Relaxed structures from a DFT study of cleavage through a sheet of Cd on Ir sites in the (111) plane of Ir (Fm-3m); 3.91 Cd per nm² or 1 per 4 primitive cells of the plane, neutral cell, cut between atomic planes 2.22 Å apart

They can include metastable forms, forms that only their symmetry keeps from distorting, and reference structures, such as a clean host or a free molecule. Many lattices were held, and may come from another functional. Learned potentials proposed many of the starting structures, and made any amorphous part.

A slab (1 Cd and 27 Ir atoms), relaxed in r2SCAN with the first 4 atoms held:
28
Lattice="5.4355 0 0 2.7177 4.7073 0 0 0 25.8" pbc="T T F"
Ir 1.359 0.784 12.907
Ir 4.077 0.784 12.907
Ir 2.718 3.138 12.907
Ir 5.436 3.138 12.907
Ir 1.359 0.784 6.298
Ir 4.077 0.783 6.301
Ir 2.717 3.138 6.301
Ir 5.437 3.138 6.301
Ir 2.719 1.569 8.459
Ir 5.435 1.569 8.459
Ir 4.077 3.921 8.459
Ir 6.794 3.922 8.466
Ir 0.001 0 10.675
Ir 2.717 0 10.675
Ir 1.359 2.352 10.675
Ir 4.077 2.353 10.677
Ir 2.718 1.569 15.131
Ir 5.435 1.569 15.131
Ir 4.077 3.922 15.131
Ir 6.794 3.922 15.114
Ir 0.014 0.007 17.345
Ir 2.704 0.007 17.345
Ir 1.359 2.337 17.345
Ir 4.077 2.353 17.373
Ir 4.077 0.784 19.488
Ir 2.718 3.138 19.488
Ir 5.436 3.138 19.488
Cd 1.359 0.784 20.281

A periodic cell of the crystal with a sheet of the guest (CdIr27), relaxed in r2SCAN:
{"group": "R-3m", "cell": {"a": 5.435, "c": 46.892}, "sites": [["Cd", "3a", 0, 0, 0], ["Ir", "6c", 0, 0, 0.1428], ["Ir", "6c", 0, 0, 0.2863], ["Ir", "6c", 0, 0, 0.4295], ["Ir", "9e", 0, 0.5, 0], ["Ir", "18h", 0.0001, 0.5001, 0.4287], ["Ir", "18h", 0.0002, 0.5001, 0.8571], ["Ir", "18h", 0.0058, 0.5029, 0.2846]]}
